Cs2NaTaSe4 [Fddd]
functional: r²SCAN+rVV10
energy of formation: -1.3 eV per atom

IrTa3Sb12O32 [P1]
functional: r2SCAN
energy of formation: -1.8 eV per atom

CaMgCl4 [I41/a]
functional: r²SCAN+rVV10
energy of formation: -2.5 eV per atom

YAg3Te3 [R-3]
functional: r²SCAN+rVV10
energy of formation: -0.6 eV per atom

NaY4GaS4 [I4/m]
functional: PBEsol
energy of formation: -1.6 eV per atom

AgMgGe22O46 [P2/m]
functional: r²SCANh
energy of formation: -1.8 eV per atom

Cd2(OH)2ClF [Pmc21]
functional: r²SCAN+rVV10
energy of formation: -1.5 eV per atom

LiAuAl [F-43m]
functional: r2SCAN
energy of formation: -0.4 eV per atom

KCa2Ta3O10 [P-1]
functional: r2SCAN
energy of formation: -3.2 eV per atom

Hf4Zr2Ti2N9 [Immm]
functional: r2SCAN
energy of formation: -1.9 eV per atom

Cu7Si2 [C2/c]
functional: r2SCAN
energy of formation: 0.0 eV per atom

BaCu2SiS4 [I-42m]
functional: r2SCAN
energy of formation: -1.0 eV per atom

Ga2Ge2O7 [C2/c]
functional: r2SCAN
energy of formation: -1.9 eV per atom

CaRhTe3 [P21/c]
functional: r2SCAN
energy of formation: -0.9 eV per atom

Co7Zn4Si [Immm]
functional: r2SCAN
energy of formation: 0.0 eV per atom

RbVN2 [C2/c]
functional: r²SCAN+rVV10
energy of formation: -1.0 eV per atom

Ni3IrSe8 [R-3]
functional: r2SCAN
energy of formation: -0.3 eV per atom

La2ThTe5 [Pnma]
functional: r2SCAN
energy of formation: -1.7 eV per atom

HfNb4Si2Sb [C2/m]
functional: r2SCAN
energy of formation: -0.6 eV per atom

Ni2Pt [C2/c]
functional: r2SCAN
energy of formation: -0.1 eV per atom

TaNbIr [Cmm2]
functional: r2SCAN
energy of formation: -0.6 eV per atom

Li4MgSb2 [R-3m]
functional: HSE06
energy of formation: -0.7 eV per atom

Na2ZnSiSe4 [P4/nbm]
functional: r²SCAN+rVV10
energy of formation: -0.9 eV per atom

Lu2Sc2O4(OH)2Se [R3m]
functional: vdW-DF-cx
energy of formation: -2.8 eV per atom